First-principles data

Ba2AuO2I [R-3m, #166]
functional: DSH
calculated energy band gap: 4.76 eV

Li2CdI4 [P-42m, #111], ε_biax = +2.4% in the (001) plane
functional: DFT-PBEsol
remark: without LO-TO splitting
highest Γ-point phonon frequency: 305 cm^-1